First-principles data

Q: What does HSE06 give for the (21$\bar{3}$0) surface plane of Sn$_{3}$BaO$_{4}$ (space group P$\bar{6}$2c) (top layer Sn, then Sn, 2 O (out of Sn$_{2}$O$_{2}$), BaO (out of BaSnO), BaO, Sn, Sn, SnO$_{2}$ (out of Sn$_{2}$O$_{2}$) and 2 O, from the bulk band edges)?
A: The EA is 2.54 eV.

Task: estimate the HSE06 result for the (110) surface of ZnGa2GeN4 (space group I-42m) (ending in N over 2 Ga, from the bulk band edges).
Answer: EA 3.66 eV

Q: What does HSE06 give for the (101) surface plane of Bi$_{2}$Se$_{3}$ (space group P2$_{1}$/m) (top layer Bi$_{2}$Se$_{3}$, then Bi$_{2}$Se$_{3}$, from the bulk band edges)?
A: The EA is 4.09 eV.

Task: estimate the HSE06 result for the (112) surface of CaAg2ZrF8 (space group I-4) (ending in F over F and F, from the bulk band edges).
Answer: EA 3.18 eV

Q: What does HSE06 give for the (001) surface plane of TaCrCa$_{2}$O$_{6}$ (space group P2$_{1}$/c) (top layer Ca$_{2}$O$_{2}$, then 2 O, from the bulk band edges)?
A: The EA is 0.43 eV.

Q: What does HSE06 give for the (10-2) surface of Tm2OS2 (space group P21/c) (ending in S over Tm, from the bulk band edges) (remark: 4f levels left out)?
A: The EA is 2.56 eV.

Task: estimate the HSE06 result for the (10$\bar{1}$1) surface plane of hexagonal WSi$_{2}$ (top layer 2 Si, then Si, from the bulk band edges).
Answer: EA 4.26 eV

Q: What does r2SCAN+rVV10 give for the (010) surface of CdZnTe2 (space group Cm) (ending in CdZnTe2 over CdZnTe2, from the bulk band edges)?
A: The EA is 4.01 eV.

Q: What does HSE06 give for the (10$\bar{1}$1) surface plane of Ag$_{2}$CaBaAs$_{2}$ (space group P$\bar{3}$m1) (top layer a half layer of Ca, then Ag, from the bulk band edges)?
A: The EA is 2.02 eV.

Task: estimate the HSE06 result for the (10$\bar{1}$) surface plane of Ru$_{2}$Ca$_{4}$O$_{9}$ (space group P2$_{1}$/c) (top layer CaO$_{0.5}$ (out of Ca$_{3}$O), then a half layer of O, 3 O, CaRu$_{2}$, 3 O, O and Ca$_{3}$O, from the bulk band edges).
Answer: EA 2.73 eV

Q: What does r2SCAN+rVV10 give for the (0001) surface of GeAs2Te4 (space group R-3m) (ending in Te over As, from the bulk band edges)?
A: The EA is 4.35 eV.

Q: What does HSE06 give for the (0001) surface plane of WSeS (space group P$\bar{3}$m1) (top layer S, then W, from the bulk band edges)?
A: The EA is 4.20 eV.

Q: What does HSE06 give for the (010) surface plane of Sr$_{3}$O$_{6}$As (space group Cmc2$_{1}$) (top layer 2 O, then O, As and 2 Sr, from the bulk band edges)?
A: The EA is 3.94 eV.

Task: estimate the HSE06 result for the (01$\bar{1}$2) surface plane of Ta$_{2}$CdBa$_{3}$O$_{9}$ (space group P$\bar{3}$m1) (top layer a half layer of O, then BaTa, from the bulk band edges).
Answer: EA 1.37 eV

Task: estimate the r²SCAN result for the (0001) surface plane of WScBiO$_{6}$ (space group P$\bar{3}$1c) (top layer a half layer of Bi, then 3 O, from the bulk band edges).
Answer: EA 3.21 eV

Q: What does HSE06 give for the (0001) surface plane of rhombohedral Sb$_{2}$Te$_{3}$ (space group R$\bar{3}$m) (top layer Te, then Sb, from the bulk band edges)?
A: The EA is 4.28 eV.

Q: What does HSE06 give for the (10$\bar{1}$1) surface plane of MgLa$_{2}$GeO$_{6}$ (space group R$\bar{3}$) (top layer a half layer of Mg, then O, from the bulk band edges)?
A: The EA is -1.18 eV.

Task: estimate the r2SCAN+rVV10 result for the (010) surface of CsPbPSe4 (space group Pnma) (ending in half a plane of Se over CsPbPSe2, from the bulk band edges).
Answer: EA 3.44 eV

Q: What does r²SCAN give for the (101) surface plane of scheelite HfGeO$_{4}$ (top layer HfO, then O, from the bulk band edges)?
A: The EA is 1.94 eV.

Task: estimate the r²SCAN result for the (103) surface plane of CdCuAgSiSe$_{4}$ (space group I$\bar{4}$) (top layer Se, then Si, from the bulk band edges).
Answer: EA 4.68 eV

Q: What does r²SCAN give for the (102) surface plane of SnBeCu$_{2}$Se$_{4}$ (space group I$\bar{4}$) (top layer Se, then Cu$_{2}$BeSnSe, from the bulk band edges)?
A: The EA is 4.97 eV.

Task: estimate the r2SCAN+rVV10 result for the (11$\bar{1}$) surface plane of AgBS$_{2}$ (space group C2/c) (top layer S, then B, from the bulk band edges).
Answer: EA 3.95 eV

Task: estimate the r²SCAN result for the (210) surface plane of NaCl-type NdN (top layer NdN, then NdN, from the bulk band edges) (remark: 4f levels left out).
Answer: EA 2.98 eV

Task: estimate the HSE06 result for the (10$\bar{1}$) surface plane of SnAg$_{2}$BaSe$_{2}$S$_{2}$ (space group C2) (top layer SeS, then Ag, from the bulk band edges).
Answer: EA 4.00 eV